Computed values

Within PET-OMAD-S (machine-learned potential), SnMgP$_2$C$_2$ (space group Pmm2, orthorhombic) (remark: doubtful: it relaxed to a cell whose proportions differ from the given one's by over 8%) is found to have a formation energy from the elements of 0.31 eV/atom.
ZrHfN$_2$ (space group Cm, monoclinic) was studied in PBE, where its formation energy from the elements equals -1.76 eV/atom.